cubic scandium carbide (Sc4C3) (I-43d), Pt substituting for Sc (Pt_Sc), 1/16 substitution by r2SCAN → cell parameter a 7.193 Å, average bond length at the dopant site (3 nearest neighbors) 2.074 Å, ΔV/V (per-atom volumes) -0.541 %
orthorhombic Ti3Pd3GeSi2 (Imm2) by r2SCAN → cell parameter a 4.151 Å, b-axis lattice constant 12.46 Å, cell length c 5.873 Å, theoretical density 6.471 g/cm³, average nearest-neighbor distance 2.519 Å, mean Ti–neighbor distance (4 nearest neighbors) 2.543 Å
Ca2AgZn3Sn4 (C222) by PBEsol → cell parameter a 6.320 Å, b-axis lattice constant 6.345 Å, cell length c 11.48 Å
α-V2O5, As substituting for vanadium (As_V), 12.5% As doping by r2SCAN → cell parameter a 3.515 Å, b-axis lattice constant 11.53 Å, cell length c 4.343 Å, average bond length at the dopant site (5 nearest neighbors) 1.798 Å, ΔV/V (per-atom volumes) -1.297 %
rhombohedral Ga6AlPAs6 (R3m) by r2SCAN → cell parameter a 3.987 Å, cell length c 68.36 Å
RbKAuP (Amm2), C substituting for P (4-fold site), 1 in 8 by HSE06 → cell parameter a 6.507 Å, b-axis lattice constant 10.03 Å, cell length c 7.382 Å, average bond length at the dopant site (2 nearest neighbors) 2.063 Å, ΔV/V (per-atom volumes) -0.722 %
cubic sodium barium nitride (Na16Ba6N) (Im-3m) by r2SCAN → cell parameter a 12.43 Å; vs observed: a = 12.527 Å (293 K)
rhombohedral barium rhodium oxide (BaRh4O8) (R-3m), Se substituting for O (Se_O) (site 1 of 2), 1/16 substitution by r2SCAN → cell parameter a 6.159 Å, cell length c 18.23 Å, average bond length at the dopant site (3 nearest neighbors) 2.450 Å, ΔV/V (per-atom volumes) 0.613 %